Calculated properties

MACE-MPA-0 (machine-learned potential) run on InBAsSb in R3m finished: ΔEf = 0.21 eV per atom
PBE+U run on Zn2Co4K2O7 in P42/mnm, no. 136 finished: ΔEf = -1.46 eV per atom
r²SCAN run on In2PSb in P3m1 finished: ΔEf = -0.24 eV per atom
LDA run on HfTi2MnO6 in R3, no. 146 (remark: doubtful: it includes the strain energy of another functional's geometry) finished: ΔEf = -3.12 eV per atom
GGA-PBE run on Al3Cu3Pt2 in P-6m2, no. 187 finished: ΔEf = -0.46 eV per atom
rVV10 run on Mo3ReS6Se2 in Cm finished: ΔEf = -0.73 eV per atom
PET-OMAD-S (machine-learned potential) run on Ru2Cu3NaS6 in C2/m, no. 12 finished: ΔEf = -0.27 eV per atom
GGA-PBEsol run on Pt2Mn5Re in Amm2, no. 38 finished: ΔEf = -0.21 eV per atom
r²SCAN run on Al2CuRh in P4/mmm, no. 123 finished: ΔEf = -0.70 eV per atom
GGA-PBE run on PdPtMn2 in Pmmm, no. 47 (remark: doubtful: it includes the strain energy of another functional's geometry) finished: ΔEf = -0.39 eV per atom
LDA run on AlInScN3 in I4mm, no. 107 (remark: doubtful: it includes the strain energy of another functional's geometry) finished: ΔEf = -1.36 eV per atom
GGA-PBE run on Mo2WVS8 in P3m1, no. 156 (remark: doubtful: it includes the strain energy of another functional's geometry) finished: ΔEf = -0.86 eV per atom
GGA-PBE run on BiCsSeTe in Pmm2, no. 25 finished: ΔEf = -0.51 eV per atom
GGA-PBEsol run on L10 AuNi, FM state (remark: doubtful: it includes the strain energy of another functional's geometry) finished: ΔEf = 0.13 eV per atom
GGA-PBE run on TaSrSbO6 in F-43m, no. 216 finished: ΔEf = -2.30 eV per atom
r2SCAN+rVV10 run on rocksalt ZrC finished: ΔEf = -1.08 eV per atom; vs experiment: formation enthalpy -47 kcal/mol (single crystal, 298.15 K)